Simulation summary

| formula | case | functional | remark | result |
|---|---|---|---|---|
| the reaction Rh(EtCp)(chd)* → Rh(cyclo[CH2CHCHCHCHCH])(EtCp)* + H* on Rh(111) precovered with 1.3 (EtCp) per nm² | 1.57 nm² cell, chd: 1,3-cyclohexadiene | r2SCAN+rVV10//rev-vdW-DF2 | the same calculation in rev-vdW-DF2 missed its lab check on clean surfaces' barriers; the slab's lower magnetic state isn't used | E_TS − E_IS, with the adsorbed reactant as initial state 0.77 eV; TS energy shift, covered minus clean surface, gas-referenced 0.32 eV |
| hydroxylated (0001) slab of hexagonal La₂O₃ (OH coverage: 10.0 nm⁻²) | Al atom (in AlCl2; bonded to 2 Cl, and to 2 O of the surface) of the adsorbed product of the step O-H* + AlCl3 → O-AlCl2* + HCl, coverage = 0.83/nm2 | r2SCAN ΔSCF on r2SCAN+rVV10 geometries | its lab check passed, but had no case like this; one of several forms of this termination; the surface is metastable, as it has a lower form; its calibration, in a metal, may not carry over; the product may have lower forms; a little less sure, as it converged slowly | E_B(Al 2p3/2) (adsorbate-free surface E_vac = 0, calibrated to one experimental line) 77.86 eV |